Calculated properties

crystal & space group & case & functional & remark & result \\
\hline
ullmannite-type IrBiTe & - & - & MS2 & doubtful: it includes the strain energy of another functional's geometry & E$_{f}$ -0.26 eV per atom \\
orthorhombic Ta$_{3}$WIr$_{4}$ & No. 47 & iridium-site copper (next to 4 Ir and 8 Ta), 1 of 16 replaced & HISS & - & electronic DOS in a window of about ±0.4 eV centered on the Fermi energy 0.421 states/eV per atom \\